Computed values

NiAs-type PtBi, neutral Pt monovacancy, Bi-rich environment, 48 atoms per supercell by DFT-r2SCAN (remark: doubtful: it includes the strain energy of another functional's geometry) => ΔE_f 0.0 eV
Li5NCl2 (R-3m, No. 166) by DFT-PBEsol => theoretical band-gap energy 2.0 eV
AgCuO(100) (P4_322, No. 95), 4.4 Å slab by HSEsol => ionization potential 6.2 eV
GaAlAsSb (P3m1, No. 156) by DFT-PBE => lattice parameter a 4.210 angstrom, c lattice constant 6.951 angstrom, calculated density 4.567 g/cc, mean NN distance 2.544 angstrom, average distance between As and its 4 nearest neighbours 2.533 angstrom
cubic SrTiO3 (Pm-3m), neutral Ti-on-Sr antisite, 40-atom cell by DFT-r2SCAN => cell spin magnetic moment 1.997 Bohr magnetons, maximum site-projected spin moment 1.671 Bohr magnetons
Ge5SiN8 (I-4, No. 82), Sb replacing Ge (site 2 of 2), site fraction 1/10 by DFT (LDA) (remark: doubtful: it includes the strain energy of another functional's geometry) => substitution energy 3.6 eV
AgAl3 (C2/m), Ge substituting for Al (next to 4 Ag and 8 Al), 1 in 27 by DFT-PBE => substitution energy 0.4 eV
TaSiC2 (R3m), (11-20) surface, 6.4 Å film by DFT-PBEsol => ionization potential 4.3 eV
ZnInAlO4(11-20) (R3m, No. 160), 8.2 Å slab by DFT-PBE => specific surface energy 1.0 J m⁻²
Ir2Cu (I4/mcm) by DFT-PBEsol => lattice parameter a 6.117 angstrom, c lattice constant 4.316 angstrom, calculated density 18.43 g/cc, mean NN distance 2.394 angstrom, min. internuclear distance 2.158 angstrom
Li2CdSiGe2 (R3m), (11-20) surface, 8.7 Å film by DFT-PBE => mean NN distance 2.562 angstrom, extent of the slab's atomic coordinates along the surface normal 7.282 angstrom, min. internuclear distance 2.389 angstrom
β-Si3N4, neutral N self-interstitial, 28-site supercell by DFT-PBEsol => maximum atomic displacement in the host lattice 0.530 angstrom